First-principles data

compound & space group & system & method & remark & result \\
\hline
the gas-phase reaction MoO2I2 → MoO2I + I & - & - & a collision-limit estimate on ωB97M-V//PBE0-D3(BJ) & not checked against measurements & upper bound on log10(k∞/s⁻¹) at 200 °C -10.8; upper bound on log10(k∞/s⁻¹) at 300 °C -5.9; upper bound on log10(k∞/s⁻¹) at 400 °C -2.5 \\
single cesium atom on free-standing graphene with a triple vacancy & - & - & rev-vdW-DF2 on r2SCAN+rVV10 geometries & not checked against measurements & through-plane migration barrier across the sheet from the landing site 5.78 eV \\
gas-phase reaction Ir(MeCp)(C4H6) → Ir(MeCp) + butadiene & - & C4H6: butadiene & ωB97M(2)//PBE0-D3(BJ) & not checked against measurements & bond dissociation enthalpy at 298 K 493.7 kJ mol⁻¹ \\
surface Ca vacancy on R-3m CaSi2(10-11) with Ca/Si termination & - & lowest-energy termination, no surface reconstruction & DFT-PBEsol & the same calculation in r2SCAN missed its lab check on pure metals' adatoms; this ideal face wouldn't be stable in equilibrium & Em (∥ [010]) 0.71 eV; sum of formation and migration energies for diffusion along [010], stoichiometric composition at 300 °C 0.94 eV \\
a-HfO2 (6.7 OH/nm²) & - & reaction [C5H9O2]* + HfCp(NMe2)3 → NMe2* + [C5H9O2]Hf(C5H5)(NMe2)2* (HfCp(NMe2)3 = (cyclopentadienyl)tris(dimethylamido)hafnium) at a full inhibitor layer of pivalic acid (bound by tBuCOOH + OH* → C5H9O2* + H2O; 3.3 per nm²), less one molecule per cell,, 10 Pa gas pressure, 1.19 nm² cell & transition-state theory on r2SCAN+rVV10 & not checked against measurements; a product has no bond to the surface, and might desorb; an unconfirmed saddle; one patch of a glass that a learned potential made; with estimated vibrations & log10(r_net / s⁻¹) per site at 150 °C, competing reactions neglected -17.9; log10(r_net / s⁻¹) per site at 250 °C, competing reactions neglected -15.6; log10(r_net / s⁻¹) per site at 350 °C, competing reactions neglected -14.0 \\
BN & F-43m & Frank partial of vacancy type, Burgers vector 1/3⟨111⟩, line along ⟨110⟩, fault plane (111), lowest core structure found, dipole array with cores 12 Å apart & HSE06 on r2SCAN geometries & this method missed its lab check; the cell has little or no gap, so it may not be converged; bands overlap or are partly filled & highest occupied level relative to the bulk VBM, over both cores (bulk band gap 5.79 eV) 1.27 eV; energy of the lowest empty state with respect to the top of the bulk valence band, taken over both cores, at a bulk energy gap of 5.79 eV 1.69 eV \\
substitutional Si on the Co site 3.0 Å beneath the Co/Si-terminated (100) surface of CoSi & - & - & rev-vdW-DF2 & metastable, as a structure with a displaced host atom lies lower & signed vertical distance of Si above the clean slab's top atoms -2.83 Å; off-site displacement of Si 0.24 Å; d_min(Si–Co) 2.39 Å; d_Si–Si (Si atom to closest Si) 2.47 Å; partial charge on Si from Bader analysis 0.27 e; maximum atomic displacement d_max in the host 0.41 Å \\
an isolated pair of neutral Fe and Bi atoms & - & lowest electronic state found, head-on collision, by centre-of-mass energy & scalar-relativistic r2SCAN & not checked against measurements & r_min at 1000 eV 0.664 Å; r_min at 3000 eV 0.4844 Å \\
wurtzite ZnO & P63mc & H migration by the interstitial mechanism, path: the lowest for long-range travel, charge +1 & DFT-HSE06 & a rival form or path lies close; not checked against measurements & pressure derivative of the migration barrier, dE_m/dP -3.7 Å³; dE_m/dε for in-plane biaxial strain, (001) plane (ε > 0 in tension) -5 meV/%; lowest (signed) strain coefficient of the migration energy among orientations, under uniaxial tension along [100] -6 meV/%; maximum strain derivative of the migration barrier over orientations, uniaxial stress along [100] (tensile strain positive) 1 meV/% \\
Cs2In3 & I4/mmm, tetragonal & r2SCAN lattice parameters and atomic positions & DFT-r2SCAN & its Fermi surface is small, so slight doping could change this greatly; it has a gap, or nearly one, in some functional, so may be no metal & ballistic-limit conductance per cross-sectional area, current crossing the (001) plane 0.00290 ×10¹⁵ S/m²; ballistic-limit conductance per cross-sectional area, current crossing the (100) plane 0.0113 ×10¹⁵ S/m²; ballistic-limit conductance per cross-sectional area, current crossing the (110) plane 0.0107 ×10¹⁵ S/m²; ballistic-limit conductance per cross-sectional area, current crossing the (101) plane 0.0105 ×10¹⁵ S/m²; ballistic-limit conductance per cross-sectional area, current crossing the (111) plane 0.0103 ×10¹⁵ S/m² \\
adsorbed Al(C2H5)2I on Al-terminated θ-CuAl2(001) & - & - & rev-vdW-DF2 & this method missed its lab check & binding energy to the surface (negative if bound) -1.57 eV; reaction energy to form it from solid aluminum and gaseous CH4, HI and H2 0.26 eV \\
indium gallium zinc oxide (ZnInGaO4) & R3m, rhombohedral & fluorine at an interstitial site, ordered approximant, 1e20 defects/cc, each with charge -1, excl. free-carrier scattering, directional avg. & PBEsol (partly with r2SCAN force constants) + T-matrix and Boltzmann transport & the same calculation in r2SCAN missed its lab check on dopants that give free carriers; the defect's scattering is probably a little low; the real, disordered material conducts heat much less well; probably a little high, from the phonon mesh & decrease in the lattice contribution to the thermal conductivity at 300 K 14 %; additional thermal resistivity at 300 K 7.3 m K/kW \\
adlayer of iPr-dad on Ni-terminated δ-Ni2Si(100) (axes b < a < c) & - & 1.57 nm² cell, iPr-dad: 1,4-diisopropyl-1,4-diazabutadiene & RPBE//rev-vdW-DF2 & not checked against measurements; the surface itself rearranges & coverage-averaged adsorption energy at 1.9/nm², per adsorbate, negative when stable 0.31 eV \\
one Ti atom on defect-free freestanding single-layer 1H-WS2 & - & - & r2SCAN+rVV10 & not checked against measurements; a trap on the path costs more to leave; assumes that the spin changes freely & through-plane migration barrier across the sheet from the landing site 2.96 eV \\
gas-phase dissociative electron attachment e⁻ + SiMe3(NC4H8) → SiMe2(NC4H8) + CH3⁻ & - & ligand: pyrrolidino & CCSD(T)//ωB97X-D3(BJ) & not checked against measurements & 0 K thermochemical threshold energy 3.81 eV \\
ZrO2 in the tetragonal P42/nmc structure with Cr replacing 6.25% of the cations, charge-balanced by vacancies on 1.56% of the O sites & - & relaxed lattice parameters and positions (zero stress), one Zr30Cr2O63 SQS, no configurational averaging & DFT (LDA) & the same calculation in r2SCAN+rVV10 missed its lab check & direction-averaged clamped-strain static permittivity 40.7; smallest principal component of the clamped static dielectric tensor 20.7; intermediate principal static dielectric constant at constant strain 48.5; largest principal static dielectric constant at fixed strain 52.8 \\
gas-phase ligand exchange between Ni(TMEDA)Cl2 and Si2H6 to give NiH(TMEDA)Cl and SiH3SiH2Cl & - & tmeda: tetramethylethylenediamine & r2SCAN-D4//ωB97X-D3(BJ) & not checked against measurements; the saddle lies below the separated products & activation enthalpy at 298 K relative to the separated reactants on the triplet surface 66.6 kJ mol⁻¹ \\
the Al vacancy on fcc Al(311) & - & ideal cut & r2SCAN + transition-state theory with r2SCAN vibrations & this method missed its lab check on pure metals' adatoms & log₁₀(D∥ / cm² s⁻¹) of the defect at 300 °C, parallel to [0-11] -7.3; base-10 logarithm of the surface mass-transport coefficient δD in cm³ s⁻¹ in the [0-11] direction at 100 °C -20.8; base-10 logarithm of the surface mass-transport coefficient δD in cm³ s⁻¹ in the [0-11] direction at 300 °C -17.0; base-10 logarithm of the surface mass-transport coefficient δD in cm³ s⁻¹ in the [0-11] direction at 400 °C -16.0 \\
TiSi & Pnma & O migration by the interstitial mechanism & r2SCAN+rVV10 on rescaled r2SCAN geometries & not checked against measurements & diffusion barrier along [010] without ZPE correction 0.68 eV; diffusion barrier along [010] with r2SCAN zero-point correction 0.67 eV \\
(0001) surface of β-Si3N4 bearing 6.0 NH2 and 6.0 NH per square nanometer & - & band of the N-H stretch of weakly hydrogen-bonded NH bonded to two Si (one mode per cell) at the reacting site before the step N-MoF5* + NH3 → N-MoF4(NH2)* + HF (earlier: MoF6 binds at N-H and loses F as HF; one surface proton had also moved), slab model with a cell area of 1.5 nm² & rev-vdW-DF2 & - & mean length of the bonds involved in the stretch 1.034 Å \\
copper (Cu) & Fm-3m, cubic & pair of substitutional W and P atoms on the Cu sublattice, separated by 3.62 Å, their lattice sites by 3.57 Å, 4 host atoms adjacent to both, 108-site supercell & DFT-r2SCAN & - & shortest phosphorus-copper distance 2.52 Å; displacement of P from the ideal lattice site 0.01 Å \\
YAgSb2 & P4/nmm, tetragonal & r2SCAN lattice parameters and atomic positions & r2SCAN + Boltzmann transport with a constant mean free path & not checked against measurements & transverse ordinary magnetoresistance Δρ/ρ0 (three-axis mean, B × mean free path = 100 T·nm) 3.8 %; transverse ordinary magnetoresistance Δρ/ρ0 (three-axis mean, B × mean free path = 1000 T·nm) 100 %; orbital contribution to the longitudinal magnetoresistance at Bλ = 100 T nm, averaged over x, y and z 2.4 %; orbital contribution to the longitudinal magnetoresistance at Bλ = 1000 T nm, averaged over x, y and z 33 % \\
3C-silicon carbide & - & iridium substituting for carbon, +1 charge state, 1 × 10²⁰ defects per cm³, excluding phonon scattering by free carriers & r2SCAN + T-matrix and Boltzmann transport & this method missed its lab check on dopants that give free carriers; the defect's scattering is probably a little low & mean defect-induced phonon scattering rate at 2 THz 10 ns⁻¹; mean defect-induced phonon scattering rate at 3 THz 1200 ns⁻¹; mean defect-induced phonon scattering rate at 4 THz 61 ns⁻¹; mean defect-induced phonon scattering rate at 6 THz 40 ns⁻¹; mean defect-induced phonon scattering rate at 8 THz 100 ns⁻¹; mean defect-induced phonon scattering rate at 12 THz 110 ns⁻¹ \\
hexagonal molybdenum disilicide & - & tantalum at an interstitial site & DD-RSH-CAM & the guest may have taken a host atom's site & closest tantalum–molybdenum distance, charge state +1 2.45 Å; closest tantalum–molybdenum distance, charge state -1 2.54 Å \\